When the Be_Zr defect in O66.67Zr33.33 glass (averaged over sites, EF = E_VBM, chemical potentials from hcp Be and ω-phase Zr) is calculated with r2SCAN (remark: the same calculation in HSE06 failed its lab check; a learned potential made the glass), the formation energy for q = 0 is 6.95 eV, the formation energy for q = -1 is 8.14 eV and the formation energy for q = -2 is 8.50 eV.

When the Al_i defect in Al42.86O42.86N14.29 glass (EF = E_VBM, μ_Al = E(fcc Al) per atom, average over sites) is calculated with r2SCAN (remark: the same calculation in HSE06 failed its lab check in oxides; a learned potential made the glass), the formation energy for q = +3 is -5.35 eV, the formation energy for q = +2 is -2.95 eV and the formation energy for q = +1 is -0.66 eV.